DySBr (Pmmn): calculated and measured properties

### Density
| source | value | notes |
|---|---|---|
| r2SCAN+rVV10 | 5.26 g/cm³ | calculated |
| rVV10 | 5.195 g/cm³ | calculated |
| r2SCAN+D4 | 5.14 g/cm³ | calculated |
| experiment | 5.24 g/cm³ | FeOCl type, X-ray density |